Simulation summary

## B11 AgTi, +0.8% strain applied along the [110] axis
PBEsol results
remark: doubtful
mean Fermi velocity: 3.744 10⁵ m/s

## TaLaN₂O (space group Fmmm, orthorhombic), -1.5% strain applied along the [100] axis
r2SCAN results
hole mass (harmonic mean over directions): 0.316 m_e
energy relative to the unstrained cell: 3.532 meV/atom
uniaxial stress, positive in tension: -5.586 GPa

## Hg₂U (space group P6/mmm, hexagonal), (0001) plane strained biaxially by +1.2%
LDA results
net magnetic moment: 1.01 μB/atom

## AlMnLa₃S₇ (space group P6₃, hexagonal), FM
r2SCAN results
volume: 23.1 Å³/atom

## NbTi₂SiGe₅ (space group C2, monoclinic), under 4 GPa pressure
HSE06 results
volume: 15.0 Å³/atom

## VS2 (space group R3m), on the lattice of TaS2
TASK results
net magnetic moment: 0.33 μB/atom

## Sn₂NiPdLa₂ (space group P-6m2, hexagonal)
HSE06 results
calculated band gap: 0.00 eV

## AuCa₂O₂I (space group R-3m, rhombohedral)
TASK results
median energy of the optical transitions: 8.465 eV

## Ba2TiSnO6 (space group P4/mmm)
PBEsol results
volume: 13.3 Å³/atom

## rock-salt LaN (space group Fm-3m)
PBEsol results
shear modulus (Hill average): 68.49 GPa
Young's modulus (Hill average): 174.5 GPa
elastic constant C11: 217.9 GPa
elastic constant C12: 84.11 GPa
elastic constant C44: 69.57 GPa
Poisson's ratio (Hill average): 0.274

## rock-salt GeS (space group Fm-3m)
PBEsol results
formation energy: -0.27 eV/atom
lab value: GeS (orthorhombic, Pnma): formation enthalpy = -69 kJ/mol

## Hf4SnS3Se7 (space group P3m1)
HSE06+D3 results
lattice constant a: 3.711 Å
lattice constant c: 31.30 Å
density: 6.588 g/cm³
mean distance to the nearest neighbour: 2.617 Å
shortest distance from S to its first shell of neighbours: 2.541 Å
longest distance from S to its first shell of neighbours: 2.579 Å